Zn solute at the Σ5 (310)[001] STGB in bcc W (1.26 solutes per nm² of boundary) was studied in r²SCAN (remark: this method missed its lab check), where its most negative segregation energy among the sites, from the most stable site in bulk W (negative = attractive) equals -0.61 eV.